Computed values

Task: estimate the DFT-HSE06 result for the H interstitial adjacent to Ti at the Hf position (Hᵢ–Ti_Hf) in m-HfO₂ (charge 0, spin 1/2, about C1 symmetry, nucleus: Ti with 7 O at 2.08 to 2.20 Å and 1 H at 2.20 Å, part of the defect and with the most spin) (remark: transition-metal guests' couplings missed their lab check; the orbital term is left out, and may be large).
Answer: anisotropic HFCC b(⁴⁷Ti) in A∥ = A_iso + 2b 17.7 MHz

Q: What does r²SCAN on HSE06 geometries give for Ti at the Hf position (Ti_Hf) in ordered Hf₀.₅Zr₀.₅O₂ (Pc) (polar orthorhombic phase, Hf and Zr in alternate (001) planes, charge -1, spin 1/2, about C1 symmetry, nucleus: Ti with 7 O at 2.03 to 2.42 Å, part of the defect and with the most spin) (remark: transition-metal guests' couplings missed their lab check; the orbital term is left out, and may be large; in a test radical the isotropic part was over 25% off the all-electron value)?
A: The anisotropic HFCC b(⁴⁷Ti) in A∥ = A_iso + 2b is 16.5 MHz.

Task: estimate the r²SCAN on HSE06 geometries result for the O vacancy (V_O) in rutile O₂Ti (charge 0, spin 1, about C1 symmetry, nucleus: Ti with 6 O at 1.98 to 2.05 Å, 5.45 Å from the atom with the most spin) (remark: hardly checked against measurements for such a metal; the orbital term is left out, and may be large; in a test radical the isotropic part was over 25% off the all-electron value).
Answer: anisotropic HFCC b(⁴⁷Ti) in A∥ = A_iso + 2b 4.22 MHz

Task: estimate the PBEsol on HSE06 geometries result for Ti on Si's site next to a vacancy of N in beta-Si3N4 (P63/m) (charge -2, spin 1/2, on the N site with 3 Si at a mean 1.74 Å, about Cs symmetry, nucleus: Ti with 3 N at 2.00 to 2.02 Å, part of the defect and with the most spin) (remark: transition-metal guests' couplings missed their lab check; the orbital term is left out, and may be large).
Answer: anisotropic HFCC b(⁴⁷Ti) in A∥ = A_iso + 2b -9.94 MHz

Q: What does r²SCAN on HSE06 geometries give for the Ti interstitial (Tiᵢ) in GaN (charge +1, spin 3/2, about C3v symmetry, nucleus: Ti with 6 N at 2.18 to 2.38 Å and 6 Ga at 2.34 to 2.56 Å, part of the defect and with the most spin) (remark: transition-metal guests' couplings missed their lab check; the ground state is unsure; the orbital term is left out, and may be large; in a test radical the isotropic part was over 25% off the all-electron value)?
A: The anisotropic HFCC b(⁴⁷Ti) in A∥ = A_iso + 2b is -0.15 MHz.

Q: What does DD-PBE0 on HSE06 geometries give for Ti at the Si position (Ti_Si) in 4H-CSi (4H polytype, charge -1, spin 1/2, on the quasi-cubic site of Si, about C1 symmetry, nucleus: Ti with 4 C at 2.02 to 2.12 Å, part of the defect and with the most spin) (remark: transition-metal guests' couplings missed their lab check; not fully relaxed; sensitive to the k-mesh; the orbital term is left out, and may be large)?
A: The anisotropic HFCC b(⁴⁷Ti) in A∥ = A_iso + 2b is 12.0 MHz.

Task: estimate the PBEsol on HSE06 geometries result for Ti at the Si position (Ti_Si) in N₂OSi₂ (Cmc2₁) (charge -2, spin 1, about C1 symmetry, nucleus: Ti with 1 O at 1.91 Å and 3 N at 2.05 to 2.08 Å, part of the defect and with the most spin) (remark: transition-metal guests' couplings missed their lab check; this charge is never the stable one; the ground state is unsure; the orbital term is left out, and may be large).
Answer: anisotropic HFCC b(⁴⁷Ti) in A∥ = A_iso + 2b 5.80 MHz

Q: What does PBEsol on HSE06 geometries give for Ti at the Zr position (Ti_Zr) in m-O₂Zr (charge -2, spin 1, about C1 symmetry, nucleus: Ti with 7 O at 2.15 to 2.35 Å, part of the defect and with the most spin) (remark: transition-metal guests' couplings missed their lab check; the orbital term is left out, and may be large)?
A: The anisotropic HFCC b(⁴⁷Ti) in A∥ = A_iso + 2b is -2.85 MHz.